Within DFT-PBEsol, In3Ga2P4As in Imm2 is found to have an incompressibility of 70 GPa.